DFT results

tetragonal LiCuZr4Sb6 in I-42m, tetragonal by PBE => electronic DOS in a window of about ±0.4 eV centered on the Fermi energy 0.555 states/eV per atom
tetragonal Na2TaNbO6 in P4/mmm, tetragonal by LDA => length of lattice vector a 3.915 Å, c 7.830 Å, crystallographic density Dx 5.755 g/cc, average nearest-neighbor distance ⟨dNN⟩ 2.117 Å, minimum first-shell distance around O 1.956 Å, first-shell O bond distance (max.) 1.959 Å
tetragonal ordered HgSe0.5Te0.5 in P-4m2, tetragonal by PET-OMat-S+D3(BJ) (machine-learned potential) => ΔEf -0.1 eV atom⁻¹
monoclinic ordered CoGe0.25Si0.75 in P2_1, monoclinic by r2SCAN => ΔEf -0.3 eV atom⁻¹
InScN2 in P4/mmm by PET-MAD-S 1.6 (machine-learned potential) => second-order elastic constant C44 134.7 GPa, Poisson's ratio (Voigt–Reuss–Hill average) 0.236, longitudinal sound velocity vl (polycrystalline) 7.469 km/s, speed of sound (shear waves, polycrystal) 4.390 km/s, Debye temperature ΘD from the average sound velocity 633.1 K
Ta3NbRu4 in I4/mmm, at 4 GPa by PBE => change in cell volume -1.590 %
HfZr3Si4Se4 in I4mm by r2SCAN => volume 19 Å³/atom
CrMoO6, sheet by PBE (remark: doubtful) => computed band gap 1.6 eV
monoclinic SnGeSi2O8 in C2, monoclinic, (100) plane strained biaxially by -2.4% by PBE => first-shell Si bond distance (max.) 1.641 Å, lattice strain perpendicular to the (100) planes 1.055 %
monoclinic PtPd2Cd in C2/m, monoclinic, (100) plane strained biaxially by +0.75% by PBEsol => first-shell Pt bond distance (max.) 2.855 Å, lattice strain perpendicular to the (100) planes -0.641 %
rhombohedral HfNb3WC5 in R3m, rhombohedral by r2SCAN => electronic DOS in a window of about ±0.2 eV centered on the Fermi energy 0.290 states/eV per atom
tetragonal PbTiO3 in P4mm, tetragonal by PBEsol (remark: without LO-TO splitting) => highest optical phonon frequency at Γ 653 cm⁻¹ [measured: highest zone-centre phonon = 794 cm⁻¹ (tetragonal, single crystal, A1(LO3) mode, Raman)]
monoclinic ordered MoSe0.25S1.75 in Cm, monoclinic by PBE+D3(BJ) => length of lattice vector a 24.95 Å, cell length b 3.164 Å, c 5.477 Å, crystallographic density Dx 5.410 g/cc, average nearest-neighbor distance ⟨dNN⟩ 2.408 Å, cell angle beta (conventional cell) 102.7 °
InGaAl2O6 in R3 by LDA => computed band gap 3.2 eV
monoclinic MgZnSi2O6 in C2/c, monoclinic, [100], [010] shear strain component = +1.5% by PBEsol => elastic strain energy 0.474 meV/atom, shear stress 0.919 GPa
hexagonal Al2BN3 in P6_3mc, hexagonal by PBEsol => CBM effective mass 0.50 m_e